Simulation summary

compound	symmetry	functional	calculated band gap [eV]
β-BrHfN	-	HSE	2.87
O48Si23Tc	C2	HSE	2.85